DFT results

V_N–F complex near the Al2O3/Al0.25Ga0.75N(0001) interface, distance from interface 1 1.5 Å, within Al0.25Ga0.75N, (0001) Ga-face in contact with Al2O3 by r2SCAN (remark: one site in one model; the defect moves or rebonds away from this site; not checked against measurements) -> binding energy (positive if bound) relative to interstitial F 5.1 Å into the Al0.25Ga0.75N (Fermi level at mid-gap of Al0.25Ga0.75N) 3.23 eV, binding energy (positive if bound) relative to interstitial F 5.1 Å into the Al0.25Ga0.75N (Fermi level at the CBM of Al0.25Ga0.75N) 2.32 eV